Task: estimate the LDA result for Bi4SSeTe4 in C2/m (at 8 GPa).
Answer: V/N 27.4 Å3/atom

Task: estimate the PBE result for NiAs-type CrTe in P63/mmc (+2.25% shear strain between [11-20] and [0001]).
Answer: near-Fermi-level density of states (DOS, window half-width ≈ 0.2 eV) 0.560 states/eV per atom, average vF 3.717 10⁵ m/s, electron spin polarization in an energy window around EF 42.01 %, largest local magnetic moment (spin contribution) 3.361 μ_B, strain energy 1.063 meV per atom and shear stress component 0.642 GPa
Experimentally, unstrained CrTe (NiAs type, P63/mmc) has an ordered moment of 2.45 μB (for Cr).

Q: What does PBE0@PBE give for Al2PAs in R3m (pressurized to 6 GPa)?
A: The computed Eg is 2.55 eV.

Task: estimate the r2SCAN result for VNb5C6 in R32 (pressurized to 3 GPa).
Answer: V/N 11.1 Å3/atom

Task: estimate the r2SCAN result for CrNbS4 in Cmmm.
Answer: near-Fermi-level density of states (DOS, window half-width ≈ 0.2 eV) 0.344 states/eV per atom, electron spin polarization in an energy window around EF 59.20 % and largest local magnetic moment (spin contribution) 2.685 μ_B

Task: estimate the PBEsol result for TaNbO5 in Pm (+1% biaxial strain in the (001) plane) (remark: doubtful).
Answer: average electron effective mass 0.43 m₀

Q: What does LDA give for Ga5ScN6 in P3m1?
A: The direction-averaged hole mass mh (harmonic mean) is 0.537 m₀.

Task: estimate the r²SCAN+D3(BJ) result for GeSi4C5 in I-4m2 (+1.2% uniaxial deformation along [110]).
Answer: V/N 10.6 Å3/atom